We ran r2SCAN meta-GGA on an O atom (bonded to 1 In, 2 Ga and 1 Zn; 2.83 Å from the defect) at an O vacancy holding one H (charge -1; as H on metal; the missing O was bonded to 2 In and 1 Ga; nearest metals Zn at 1.5 Å, In at 1.9 Å, Zn at 2.1 Å, Zn at 2.6 Å and Ga at 3.0 Å) in a-InGaZnO₄ model prepared by cooling at 270 K/ps (remark: such values missed their lab check; a learned potential made the glass; metals trap two of the electrons, and in HSE06 such forms are almost never as stable as charge +1; includes a lasting rearrangement of the glass) and found that its quadrupole coupling C_Q of ¹⁷O is -3.10 MHz and its field-gradient asymmetry η is 0.49.